First-principles data

ZrTi4N5 (I4/m), Mo substituting for Ti, 1 in 16; DFT-r2SCAN; density of states within about 0.4 eV of the Fermi level: 0.403 states/eV per atom
PtSeTe (P3m1); rev-vdW-DF2; density of states within about 0.4 eV of the Fermi level: 0.326 states/eV per atom
tetragonal Au3Pd (I4/mmm), neutral missing Pd atom, simulation box of 32 atoms; DFT-r2SCAN; density of states within about 0.4 eV of the Fermi level: 0.302 states/eV per atom
hexagonal Ru2ZrBa3O9 (P63/mmc), neutral missing O atom (next to 2 Ru), simulation box of 30 atoms; DFT-PBEsol; density of states within about 0.4 eV of the Fermi level: 0.459 states/eV per atom
monoclinic NbTa2Ti3C6 (P2/m); DFT-PBE; density of states within about 0.4 eV of the Fermi level: 0.295 states/eV per atom
niobium disulfide, neutral missing Nb atom in a sheet, simulation box of 36 atoms; WC; density of states within about 0.4 eV of the Fermi level: 0.626 states/eV per atom
ordered W0.25Mo0.75Se0.5Te1.5, neutral missing Mo atom (next to 2 Mo, 1 Se and 5 Te) in a sheet, simulation box of 24 atoms; DFT-r2SCAN; density of states within about 0.4 eV of the Fermi level: 0.344 states/eV per atom
TaW3Si8 (C2/m), neutral Si vacancy (site 2 of 4), 36-atom cell; WC; density of states within about 0.4 eV of the Fermi level: 0.301 states/eV per atom